Computed values

CH2CCHCH(ads) on Ru(10-15) | rev-vdW-DF2 | nearest-neighbour C_ads–Ru_surf distance: 2.08 Å | longest C-H bond length in the adsorbate: 1.12 Å | max. C-C bond length (adsorbate): 1.46 Å
SiH2F* → SiH2* + F* on the Si-terminated tetragonal WSi2(112) surface | RPBE//rev-vdW-DF2 | activation energy (Ea) relative to the adsorbed reactant state: 0.91 eV
a-In–Ga–Zn–O with cation ratio In:Ga:Zn = 3:2:1, Zn atom (neighbours O at 1.92, 2.00, 2.01 and 2.05 Å; nearest metal Ga at 2.99 Å; 2.05 Å from the defect) at an O vacancy holding one H (charge 0; as H on metal; the missing O was bonded to 1 Ga and 3 Zn; nearest metals Zn at 1.7 Å, Ga at 1.8 Å, Zn at 2.0 Å, In at 3.2 Å and Ga at 3.5 Å) | r²SCAN (remark: not checked against measurements; a learned potential made the glass; the isotropic part lacks core polarization; this form is never the stable one in HSE06) | zinc-67 isotropic hyperfine constant: -9.5 MHz | smallest-magnitude ⁶⁷Zn A-tensor principal component: -8.6 MHz | intermediate-magnitude ⁶⁷Zn A-tensor principal component: -9.0 MHz | largest-magnitude principal component of the zinc-67 hyperfine interaction: -10.9 MHz
the gas-phase silylation Pt(acac)2 + SiH4 → Pt(SiH3)(acac) + Hacac, Hacac: acetylacetone (enol), acac: acetylacetonate | PBE0-D3(BJ)//ωB97X-D3(BJ) (remark: not checked against measurements; a species has a lower, rearranged form) | 298 K reaction enthalpy: 92.2 kJ/mol
adsorbate-free Ir(111), C atom (bonded to 3 H and C) of intact adsorbed EtCOOH, adsorbate coverage of 0.98 per nm² | RPBE ΔSCF on r2SCAN+rVV10 geometries (remark: not checked against measurements; the hole is probably overscreened in this small cell) | C 1s binding energy shift relative to C bonded to 3 H and C in gas-phase propionic acid, after adding the work function of the adsorbate-free surface: -0.14 eV
single Ru adatom on one pseudomorphic layer of Ta grown on Mo(110) | transition-state theory on r2SCAN+rVV10 (remark: not checked against measurements; the added element's arrangement is assumed) | adatom hop rate per path along the easy diffusion direction at 25 °C: 2.1 s⁻¹ | adatom hop rate per path along the easy diffusion direction at 100 °C: 530 s⁻¹ | adatom hop rate per path along the easy diffusion direction at 250 °C: 290000 s⁻¹ | adatom hop rate per path along the easy diffusion direction at 400 °C: 9.6e+06 s⁻¹
a-SiO2 in the dried state (surface concentration of free OH: 1.4/nm²) with Si sites that are strained and exposed, reaction MoCl5 → MoCl4* + Cl* at a full inhibitor layer of aniline (bound by aniline → C6H6N* + H*; 1.4 per nm²), less one molecule per cell,, 1.45 nm² supercell | HSE06-D3(BJ)//r2SCAN+rVV10 (remark: not checked against measurements; one patch of a glass that a learned potential made; the slab has a lower form) | E(adsorbed products) − E(separated reactants): -2.16 eV
amorphous In-Zn-O with In:Zn = 1:1, In atom (bonded to 6 O; to 5 O without the defect; 2.59 Å from the defect) at interstitial H (charge +1; as a hydroxyl; nearest metals In at 2.6 Å, In at 2.6 Å, In at 2.7 Å, In at 2.8 Å and In at 2.8 Å) | HSE06 on r2SCAN geometries (remark: such values missed their lab check, which had only other elements; a learned potential made the glass; includes a lasting rearrangement of the glass) | ¹¹⁵In C_Q: -224 MHz
amorphous Ga-Zn oxide (Ga:Zn = 5:1), Ga atom (bonded to 4 O; 3.31 Å from the defect) at interstitial H (charge -1; as H on metal; nearest metals Ga at 1.6 Å, Ga at 2.5 Å, Ga at 2.8 Å, Ga at 3.0 Å and Ga at 3.3 Å) | HSE06 on r2SCAN geometries (remark: such values missed their lab check; a learned potential made the glass; usually not the lowest form at this charge; the sign means little, as η is near 1) | C_Q (e²qQ/h) of ⁷¹Ga: -7.2 MHz
bare (10-10) face of AlN, surface Al atom (bonded to 3 N, and to C of the adsorbate; 0.1 Å above the adsorbate-free surface's top heavy atom; one of 2 alike) beside intact adsorbed InMe3, adsorbate coverage of 1.08 per nm² | r2SCAN ΔSCF on r2SCAN+rVV10 geometries (remark: its lab check passed, but had no case like this; partly dissociated, with a bond stretched by over 18%; at best metastable, as a reacted form is lower) | ΔBE(Al 2p3/2) vs. the substrate peak: -0.09 eV | initial-state contribution to the Al 2p3/2 core-level shift relative to the substrate peak: -0.13 eV | final-state component of the Al 2p3/2 CLS (referenced to the substrate line): 0.04 eV
InFBr⁺ formation from gaseous InFBr2⁺ by neutral loss of Br | ωB97M-V//ωB97X-D3(BJ) (remark: not checked against measurements) | D(0 K): 0.77 eV
clean copper (111) surface, tetrakis(dimethylamido)hafnium adsorbed on a full inhibitor layer of hexafluoroacetylacetone (enol) (bound by Hhfac → C5HO2F6* + ½ H2; 2.7 per nm²), 1.48 nm² supercell | transition-state theory on optB88-vdW//r2SCAN+rVV10 (remark: not checked against measurements; with estimated vibrations) | log10 of the rate constant for non-dissociative desorption in s⁻¹ at 150 °C: 10.6 | log10 of the rate constant for non-dissociative desorption in s⁻¹ at 250 °C: 12.2
reduced-density amorphous InGaZnO4 (ρ = 5.24 g cm⁻³), O atom (bonded to 2 In and 1 Ga; 2.73 Å from the defect) at an O vacancy (charge +2; the missing O was bonded to 1 In, 1 Ga and 1 Zn; nearest metals In at 2.3 Å, Zn at 2.4 Å, Ga at 2.8 Å, In at 3.1 Å and Ga at 3.4 Å) | LAK on r2SCAN geometries (remark: such values missed their lab check; a learned potential made the glass) | ¹⁷O C_Q: 4.25 MHz
surface reaction CH3C(CH)N_ads → CH3CCH_ads + N_ads on CoSi(100), Co/Si termination | harmonic transition-state theory on r2SCAN+rVV10//rev-vdW-DF2 (remark: the same calculation in rev-vdW-DF2 missed its lab check on barriers; the energy of spin polarization is rev-vdW-DF2's; the slab's lower magnetic state isn't used) | log10 of the reverse rate constant in s⁻¹ at 300 °C, per site at unit coverages: 5.7
an O vacancy with added NH near the interface of amorphous SiO2 on amorphous InGaZnO4 (model 2), 5.7 Å into the amorphous SiO2 from interface 1 | HISS (remark: one site in one model; shallow levels aren't counted) | charge state stable throughout the band gap of amorphous InGaZnO4: 0.00 e
the reaction Hf(NH2)Br* → Hf(HBr)(NH)* on Hf/N-terminated HfN(100) | r2SCAN+rVV10//rev-vdW-DF2 (remark: this method puts whole depositions too far uphill; the program warned about an electronic state; a pose with a barely broken bond is lower) | ΔEr (each adsorbed species calculated separately): 3.11 eV
N_O defect in a-In-Ga-Zn-O with a cation ratio of In:Ga:Zn = 1:1:4, site: O, original coordination: 4 Zn (1.94, 1.99, 2.01, 2.02 Å) | DD-PBE0 (remark: a learned potential made the glass; not checked against measurements, and a related check on crystals missed; a single hole may be bound too weakly; one site in one model; may include the glass's own relaxation) | Ec − ε(-/0): 1.11 eV | acceptor ionization energy (-/0): 2.19 eV
β-Si3N4(0001) with NH2 and NH coverages of 6.0 and 6.0 nm⁻², band of the rock of NH2 bonded to Mo (one mode per cell) at the reacting site after the step N-MoF5* + NH3 → N-MoF4(NH2)* + HF (earlier: MoF6 binds at N-H and loses F as HF; one surface proton had also moved), cell area 1.5 nm² | r2SCAN+rVV10 (remark: not checked against measurements; the product may have lower forms) | IR band intensity per simulation cell (electric field along the surface normal): 14 km/mol
surface reaction CN* → C* + N* over the Si-terminated (110) plane of Mo5Si3 | harmonic transition-state theory on r2SCAN+rVV10//rev-vdW-DF2 (remark: the same calculation in rev-vdW-DF2 missed its lab check on barriers) | log10 k_fwd (s⁻¹) at 200 °C: -9.3 | log10 k_fwd (s⁻¹) at 300 °C: -5.5 | log10 k_fwd (s⁻¹) at 400 °C: -2.8 | log10 of the reverse rate constant in s⁻¹ at 300 °C, per site at unit coverages: -4.8
gaseous Ta(OMe), name: methoxotantalum | ωB97M-V without VV10//ωB97X-D3(BJ) (remark: not checked against measurements) | average static electronic dipole polarizability: 14.7 Å3
hydroxylated (-111) surface of monoclinic HfO2 with 2.3 terminal and 2.3 bridging OH groups per nm², Si atom (bonded to N and 3 C; one of 2 alike) of intact adsorbed SiMe3(NHSiMe3), adsorbate coverage of 0.76 per nm² | r2SCAN on r2SCAN+rVV10 geometries | atoms-in-molecules (AIM) charge on Si in the ground state: 2.84 e | Bader atomic charge q(Si) in the core-hole final state, hole charge counted: 2.06 e | extra electrons in the adsorbate's Bader volumes with the core hole relative to the ground state (overestimate of charge transfer): 0.12 | peak-to-peak variation of the initial-state silicon 2p3/2 shift among like atoms: 0.11 eV
the reaction 5/6 TaSi2(s) + Ta(CH3)3Cl2(g) → 7/6 SiC(s) + 11/6 TaC(s) + 1/2 SiCl4(g) + 9/2 H2(g) | r2SCAN+rVV10//rev-vdW-DF2 (remark: this method missed its lab check, putting depositions too far uphill) | electronic energy of reaction: -1.03 eV | free energy change of the reaction at 200 °C, 1 bar of each gas: -3.65 eV | free energy change of the reaction at 300 °C, 1 bar of each gas: -4.03 eV | free energy change of the reaction at 400 °C, 1 bar of each gas: -4.41 eV
gaseous SiMe2(OSiH3)⁻, singlet, anion of: dimethyl(siloxo)silicon | ωB97X-D3(BJ) | Si–C interatomic distance (central atom to ligand): 1.937 Å | Si–O interatomic distance (central atom to ligand): 1.778 Å | C-Si-C angle (at the central atom): 97 degrees | smallest C-Si-O angle (at the central atom): 97 degrees | largest C-Si-O angle (at the central atom): 98 degrees
clean (001)-oriented C54 TiSi2 surface, surface Ti atom (bonded to 8 Si, and to In of the adsorbate; 0.1 Å below the adsorbate-free surface's top heavy atom) beside reacted InMe3 (split into C2H6In (on Si and Ti) and CH3 (on Si)), adsorbate coverage of 0.64 per nm² | PBEsol ΔSCF on r2SCAN+rVV10 geometries (remark: its lab check passed, but had no case like this; the thin slab distorts; the surface is metastable, as it has a lower form; its calibration, in a metal, may not carry over; other products may be lower) | binding energy of the Ti 2p3/2 photoemission line (zero at the Fermi level, calibrated using one measured line): 453.82 eV
oxygen vacancy (V_O) in amorphous indium gallium zinc oxide with In:Ga:Zn = 2:1:3, N = 162 atoms, sample 3 | HSE06 (relaxed in HSE06) (remark: a learned potential made the glass; not checked against measurements; the RPA puts such levels lower in energy; corrected for the glass's own relaxation) | Ec − E(+2/0), lowest-energy site for each charge state: -0.61 eV
wurtzite gallium nitride, Tc substitutional on Ga, spin magnetic moments of 1 and 0 μB in charge states +1 and 0, respectively | HSE06 (remark: such energies were too low in their lab check) | vertical luminescence energy for conduction-band electron capture, initial defect charge +1: 0.36 eV | vertical photoionization energy for electron emission from charge state 0: 1.35 eV | vertical emission energy for radiative capture of a hole by the defect in charge state 0: 1.87 eV | vertical optical transition energy for hole ionization at q = +1: 2.86 eV
Al_ad on free-standing ML GaSe | rev-vdW-DF2 | preferred charge state when the Fermi level lies at the middle of the band gap: 1 e
2-atom Ru nanocluster on ML h-BN, no reaction with the surface | rev-vdW-DF2 (remark: the same calculation in r2SCAN+rVV10 missed its lab check) | energy of the heaped or upright form less the flat-lying form: 0.19 eV
a-In–Ga–Zn–O with cation ratio In:Ga:Zn = 4:1:1, O atom (bonded to 1 In, 1 Ga and 1 Zn; 1.96 Å from the defect) at interstitial H (charge +1; as a hydroxyl; nearest metals In at 2.4 Å, In at 2.6 Å, In at 2.7 Å, Zn at 2.7 Å and In at 3.1 Å) | LAK on r2SCAN geometries (remark: such values missed their lab check; a learned potential made the glass) | ¹⁷O C_Q: 4.21 MHz
initially clean α-Al2O3(0001) surface with 7.3 O atoms per nm² each replaced by 2 Cl, reaction O(surface) + 2 HCl(g) → 2 Cl(surface) + H2O(g), 1.37 nm² surface cell | RPA@PBEsol//r2SCAN+rVV10 (remark: not checked against measurements; a rebuilt layer, which a real surface needn't reach) | average reaction energy from zero to this coverage: -0.35 eV
m-zirconium oxide, H–vacancy defect pair (H_{i}–Vac_{Zr}), in the q = -3 charge state | r²SCAN (remark: such values missed their lab check, which had only other elements) | initial-state ΔBE(Zr 3d) vs. defect-free crystal (single atom at r = 3.0 Å from defect center): -0.84 eV | initial-state ΔBE(Zr 3d) vs. defect-free crystal (single atom at r = 3.1 Å from defect center): -0.46 eV | initial-state ΔBE(Zr 3d) vs. defect-free crystal (single atom at r = 3.4 Å from defect center): -0.40 eV | initial-state ΔEB(Zr 3d), defective minus perfect crystal, for a single atom 3.5 Å from the defect centre (lower signed value of 2 site types there): -0.83 eV | Zr 3d BE(defective) − BE(pristine), initial state only, single atom, higher-valued of 2 kinds of site at 3.5 Å from the defect centre: -0.61 eV | initial-state ΔBE(Zr 3d) vs. defect-free crystal (single atom at r = 4.0 Å from defect center): -0.63 eV
the reaction CH2CNCH2* → CH2NCCH* + H* on Ni/Si-terminated NiSi(111) | harmonic transition-state theory on rev-vdW-DF2 (remark: this method missed its lab check on barriers) | log10 of the reverse rate constant in s⁻¹ at 300 °C, per site at unit coverages: 3.8